Calculated properties

DFT-HSE06 gives N on O's site in amorphous In-Ga-Zn oxide (In:Ga:Zn = 1:4:1) (at an O site originally bonded to Ga at 1.81 Å, Ga at 1.87 Å, Zn at 1.94 Å) (remark: a learned potential made the glass; not checked against measurements, and a related check on crystals missed; one site in one model) an energy of the oxygen vacancy filling reaction with half a molecule of N2 (defect charge 0 unfilled and -1 filled, Fermi level at the conduction band minimum, negative if favoured) of -0.03 eV and an energy of the oxygen vacancy filling reaction with half a molecule of N2 (defect charge +2 unfilled and -1 filled, Fermi level at the conduction band minimum, negative if favoured) of -0.61 eV.

transition-state theory on rev-vdW-DF2//r2SCAN+rVV10 predicts that the reaction O-H* + CoCp(CO)2 → O-Co(CO)2* + CpH (CoCp(CO)2 = dicarbonyl(cyclopentadienyl)cobalt) on amorphous SiO2 with 4.1 OH per nm² (1.45 nm² cell, gas at 10 Pa) (remark: not checked against measurements; one patch of a glass that a learned potential made; other bonds change too; the slab has a lower form) has an Ea for desorption of the gaseous product (Arrhenius, 250 °C) of 0.38 eV and a log10[k_des(product) (s⁻¹)] at 250 °C of 12.5.

DFT-r2SCAN gives an In atom (with a share of the trapped electrons; neighbours O at 2.19, 2.19, 2.20 and 2.37 Å; nearest metal In at 2.85 Å; 2.05 Å from the defect) at an O vacancy (charge 0; the missing O was bonded to 4 In; nearest metals In at 1.9 Å, In at 2.0 Å, In at 2.6 Å, In at 2.6 Å and In at 3.6 Å) in amorphous multicomponent oxide with In, Ga and Zn cations in a mole ratio of 3:1:1 (remark: not checked against measurements; a learned potential made the glass; with the core hole its sign may differ) an initial-state indium 1s core-electron binding energy minus its mean value in the film without defects of 0.48 eV and a ΔEB(In 1s, initial state) with respect to the same site in the defect-free cell of 0.35 eV.

HSE06 ΔSCF on r2SCAN geometries gives a Hf substitutional on Al (Hf_Al) in α-Al2O3 (charge +1, atom: Al with 6 O at 1.83 to 2.02 Å, 2.8 Å from the defect) (remark: such values missed their lab check, which had only other elements) an Al 2p XPS chemical shift relative to the defect-free host of 0.54 eV.

r2SCAN on r2SCAN+rVV10 geometries gives a surface Zr atom (bonded to 6 O, and to O of the adsorbate; 1.3 Å below the adsorbate-free surface's top heavy atom) beside the adsorbed product of the step O-Zr(NMe2)3* + H2O → O-Zr(NMe2)2(OH)* + HNMe2 (earlier: Zr(NMe2)4 binds at O-H and loses NMe2 as HNMe2) on hydroxylated monoclinic ZrO2(-111) surface (4.5 bridging OH/nm²) (θ = 0.75 nm⁻²) (remark: the product may have lower forms) a net Bader charge of the zirconium atom in the ground state of 2.68 e and a Bader charge of Zr with the core hole (hole charge included) of 2.73 e.

RPBE gives the Sigma 3 (55-1)/(117)[1-10] asymmetrical tilt GB in ZrN with the NaCl structure (remark: not checked against measurements; a lower structure may exist; the cut leaves faces that lie above the crystal's plain ones) a work of separation of the interface of 2.83 J m-2.

r2SCAN-D4/SMD//B3LYP-D4 with no outer waters gives the aqueous conversion of [CrF3(H2O)]⁻ (square planar, quintet) to [CrF3(H2O)2]⁻ (square pyramidal, quintet) (mass-balanced with liquid-phase water) (remark: not checked against measurements) a standard Gibbs energy change (ΔG°, 25 °C) of 7.0 kJ/mol.

RPBE//rev-vdW-DF2 predicts that Sc(C2H5)I2/Al3Sc(111) with mixed Al/Sc termination (remark: the same calculation in rev-vdW-DF2 missed its lab check) has a formation energy ΔEf with respect to solid scandium and gaseous CH4, HI and H2 of -2.73 eV.

RPBE//rev-vdW-DF2 gives the reaction Al(acac)(CH3)2* → Al(acac)(CH3)* + CH3* on Al-terminated RuAl(100) (acac: acetylacetonate) (remark: this method puts whole depositions too far uphill) a reaction energy at infinite separation of the adsorbed species of -0.16 eV.

r2SCAN with semicore states gives an O atom (bonded to 2 In and 2 Zn at 1.90 to 2.34 Å) in low-density a-InGaZnO4 model with ρ = 5.24 g·cm⁻³ (pristine, quenched model 8) (remark: such values missed their lab check; a learned potential made the glass) a C_Q (e²qQ/h) of ¹⁷O of -3.14 MHz.

HSE06 on r2SCAN geometries predicts that an O atom (bonded to 2 In, 1 Ga and 1 Zn; 3.61 Å from the defect) at interstitial H (charge -1; as a hydroxyl; nearest metals Ga at 2.4 Å, In at 2.5 Å, Ga at 2.8 Å, Ga at 2.9 Å and In at 3.0 Å) in amorphous In-Ga-Zn oxide (In:Ga:Zn = 1:2:1) (remark: such values missed their lab check; a learned potential made the glass; it may ionize in a larger cell; metals trap two of the electrons, and in HSE06 such forms are almost never as stable as charge +1; includes a lasting rearrangement of the glass) has a C_Q (e²qQ/h) of ¹⁷O of -3.41 MHz.

RPBE-D3//r2SCAN+rVV10 predicts that HBr adsorbed on hydroxylated m-HfO2(-111), 2.3 terminal + 2.3 bridging OH nm⁻² (coverage 0.76 per nm², reacted: split into Br (on Hf) and H (on O), 1 Br-H bond opened) (remark: not checked against measurements; other products may be lower) has a reactive adsorption energy from the gas (negative if exothermic) of -1.63 eV.

harmonic transition-state theory on optB88-vdW//rev-vdW-DF2 predicts that the loss of one H atom from adsorbed CH2CHC(O)CHCHCHC to the Ni(111) surface, leaving CH2CHC(O)CHCCHC* and H* (remark: the same calculation in rev-vdW-DF2 missed its lab check on barriers; close to its periodic image, so may depend on the cell's size) has a log₁₀ of the forward rate constant kf (s⁻¹) at 200 °C of 5.3, a log₁₀ of the forward rate constant kf (s⁻¹) at 300 °C of 6.7 and a log₁₀ of the forward rate constant kf (s⁻¹) at 400 °C of 7.7.

RPBE//rev-vdW-DF2 gives an adlayer of tmeda on Ni/Si-terminated NiSi(010) (axes b < a < c) (1.16 nm² cell, tmeda: tetramethylethylenediamine) (remark: not checked against measurements) an average E_ads at 1.7 adsorbates/nm², negative for exothermic adsorption of 0.64 eV and an average E_ads at 2.6 adsorbates/nm², negative for exothermic adsorption of 0.60 eV.

PBEsol + non-self-consistent spin-orbit coupling on rescaled r2SCAN geometries gives a suspended (0001)-oriented film, 4.1 nm in thickness, of Os [P63/mmc] (19 ML, T = 300 K, I ∥ [1-100]) (remark: not checked against measurements; a lower magnetic state may have been missed) a width-normalized ballistic conductance at ΔEF = -0.2 eV of 59.4 G₀/nm, a width-normalized ballistic conductance at ΔEF = -0.1 eV of 59.7 G₀/nm, a width-normalized ballistic conductance at ΔEF = +0.1 eV of 61.8 G₀/nm and a width-normalized ballistic conductance at ΔEF = +0.2 eV of 62.5 G₀/nm.

r2SCAN+rVV10 predicts that a van der Waals bilayer of WSSe in AbA BcB registry with the S sides of its two S-W-Se layers facing each other (bottom-up stacking notation, uppercase anions, clamped-ion calculation with symmetric dual-gate doping and 300 K carriers) (remark: not checked against measurements) has a layer-resolved hole fraction (layer 1 from the bottom, nh = 3×10¹³ cm⁻²) of 0.47, a layer-resolved hole fraction (layer 2 from the bottom, nh = 3×10¹³ cm⁻²) of 0.53, a layer-resolved hole fraction (layer 1 from the bottom, nh = 1×10¹³ cm⁻²) of 0.47, a layer-resolved hole fraction (layer 2 from the bottom, nh = 1×10¹³ cm⁻²) of 0.53, a layer-resolved hole fraction (layer 1 from the bottom, nh = 0.3×10¹³ cm⁻²) of 0.47 and a layer-resolved hole fraction (layer 2 from the bottom, nh = 0.3×10¹³ cm⁻²) of 0.53.

DFT-r2SCAN predicts that an excess carbon atom in a-Ti42Si8N50 (in one cell, at the highest saddle of the easiest endless path, with nearby atoms N 1.86, Ti 1.98, Ti 2.00, Ti 2.10, Ti 2.50 Å away) (remark: a learned potential made the glass) has a Bader charge on C of -1.09 e, an approximate partial volume of C of 5.9 Å³ and a maximum atomic displacement in the host (occurring for Ti) of 1.40 Å.

ωB97X-D3(BJ) predicts that gaseous Co(SiH3)(CO)2 (name: dicarbonyl(silyl)cobalt) (remark: a ground state's spin is unsure) has a Co partial atomic charge (Hirshfeld) of 0.12 e, a Hirshfeld (stockholder) charge q on the silyl ligand of -0.24 e, a least positive net Hirshfeld charge on one coordinated CO of 0.05 e, a most positive Hirshfeld fragment charge of any coordinated CO of 0.06 e, a Hirshfeld spin density on Co of 1.96 and a Hirshfeld spin on the silyl ligand of 0.04.

DFT-HSE06 predicts that a Si substitutional on Sn (Si_Sn) in tetragonal rutile SnO2 (neutral charge state) has a smallest eigenvalue of the on-site force-constant matrix of Si of 13.3 eV/Å², an on-site force constant of Si along the intermediate principal axis of 18.9 eV/Å² and an on-site spring constant k_max of silicon in the direction of greatest stiffness of 24.8 eV/Å².

ωB97M-V/C-PCM//B3LYP-D4 predicts that the aqueous cleavage of the Si-C bond of SiF3-CH3 (a cluster model of a low-k organosilicate) by water (4 further explicit waters, in pure water, an alternative to the lowest path found, associative path) (remark: this method missed its lab check) has a Gibbs free energy barrier at 25 °C (largest rise from the reactants or any preceding minimum) of 163.3 kJ/mol.

LAK gives fcc Ca [Fm-3m] (remark: not checked against measurements) a G/A (ballistic) across (001) of 0.550 ×10¹⁵ S/m², a G/A (ballistic) across (110) of 0.524 ×10¹⁵ S/m², a G/A (ballistic) across (111) of 0.520 ×10¹⁵ S/m² and a ballistic conductance per area, mean over all planes of 0.530 ×10¹⁵ S/m².

DFT-PBEsol predicts that Mg-substituted polar orthorhombic Hf0.5Zr0.5O2 with Mg on 3.12% of cation sites and 1.56% of the O sites vacant to compensate it (cell and ions relaxed to zero stress, single Zr16Hf15MgO63 SQS cell, single-domain state, 1 along the long axis, 3 along P measured from the fluorite phase) (remark: not checked against measurements) has an elastic stiffness C44 of 80 GPa, an elastic stiffness C55 of 79 GPa and an elastic stiffness C66 of 116 GPa.

PBE0-D3(BJ) predicts that the gas-phase reaction SnEtCl3 → SnHCl3 + C2H4 has an imaginary frequency of the transition state (absolute value) of 975 cm⁻¹, a length of the C-H bond being cleaved at the first-order saddle point of 1.749 Å, a length of the Sn-C bond being cleaved at the first-order saddle point of 2.270 Å and a forming Sn-H bond length in the transition state of 1.825 Å.

a collision-limit estimate on ωB97M(2)//PBE0-D3(BJ) gives the gas-phase reaction [InMeCl2]2 → 2 InMeCl2 (remark: not checked against measurements) a log10(k∞,max/s⁻¹) at 200 °C of 3.5, a log10(k∞,max/s⁻¹) at 300 °C of 6.1 and a log10(k∞,max/s⁻¹) at 400 °C of 8.0.

HSE06 on r2SCAN geometries predicts that an O atom (bonded to 3 In and 1 Zn; 3.81 Å from the defect) at interstitial H (charge -1; as a hydroxyl; nearest metals In at 2.4 Å, In at 2.5 Å, In at 2.6 Å, In at 2.9 Å and In at 3.1 Å) in amorphous multicomponent oxide with In, Ga and Zn cations in a mole ratio of 10:1:1 (remark: such values missed their lab check; a learned potential made the glass; it may ionize in a larger cell; metals trap two of the electrons, and in HSE06 such forms are almost never as stable as charge +1) has a C_Q (e²qQ/h) of ¹⁷O of 1.37 MHz.

rev-vdW-DF2 predicts that interstitial oxygen just below the Co/Si-terminated (100) surface of CoSi (1.3 oxygen atoms per nm², in the most stable of the sites lying 2.15 to 4.3 Å under the surface) has a signed vertical distance of O above the clean slab's top atoms of -2.92 Å, a shortest d(O–Si) of 1.73 Å, a shortest d(O–Co) of 1.85 Å and a Bader charge on O of -1.50 e.

collision-limit rate theory on PW6B95-D3(BJ)//ωB97X-D3(BJ) gives the gas-phase silylation reaction ScCl3 + SiH2Cl2 → Sc(SiHCl2)Cl2 + HCl (remark: not checked against measurements; no saddle was found, and the real rate may be far lower; a second search found a slower path, over a saddle) an upper bound on log10 k_HPL at 100 °C (k in cm³/molecule/s) of -30.2, an upper bound on log10 k_HPL at 200 °C (k in cm³/molecule/s) of -25.9, an upper bound on log10 k_HPL at 300 °C (k in cm³/molecule/s) of -23.0 and an upper bound on log10 k_HPL at 400 °C (k in cm³/molecule/s) of -21.0.

ωB97M-V/SMD//B3LYP-D4 gives the first intermediate in the aqueous cleavage of the Si-H bond of Si(OH)2F-H by F⁻ (3 further explicit waters, etchant at 1 mol/L, associative path; at this point: adduct) a Si-H WBO (bond to leaving group) of 0.81, an IAO-derived charge of the silicon center of 1.72 e and a charge of the departing H atom in the intrinsic atomic orbital basis of -0.26 e.

optB88-vdW//rev-vdW-DF2 gives MoO2 adsorbed on Mo(321) (remark: the same calculation in rev-vdW-DF2 missed its lab check on binding energies) a harmonic Gibbs free energy of adsorption at 10 Pa and 200 °C of -6.10 eV, a harmonic Gibbs free energy of adsorption at 10 Pa and 300 °C of -5.80 eV and a harmonic Gibbs free energy of adsorption at 10 Pa and 400 °C of -5.51 eV.

LAK on r2SCAN geometries gives a Ga atom (bonded to 4 O; 3.26 Å from the defect) at an O vacancy holding one H (charge +1; as H on metal; the missing O was bonded to 2 In and 1 Ga; nearest metals Ga at 1.8 Å, In at 2.1 Å, In at 2.2 Å, Ga at 3.1 Å and Ga at 3.2 Å) in amorphous In-Ga-Zn oxide (In:Ga:Zn = 1:3:2) (remark: such values missed their lab check; a learned potential made the glass) a NQCC C_Q for Ga-71 of 20.8 MHz.

ωB97M-V//ωB97X-D3(BJ) predicts that the gas-phase dissociative electron attachment e⁻ + SiCl2(py) → SiCl(py)⁻ + Cl (py: pyridine) (remark: not checked against measurements; spin-contaminated) has a thermochemical threshold at 0 K of 3.34 eV.

TASK on r2SCAN+rVV10 geometries predicts that an MFM capacitor at V = 0 (film: Pca21 Hf0.5Zr0.5O2 (001), both electrodes: Mo (110)) (monodomain layer 8 cation planes thick, ordered cation sublattice, abrupt junctions, bcc Mo strained to be commensurate with the layer, P measured from cubic fluorite, F-rich upper interface (1/2 extra per outermost cation), polarized away from it) (remark: not checked against measurements) has a through-thickness electric field in the film (positive along P, negative against it) of 0.7 MV/cm.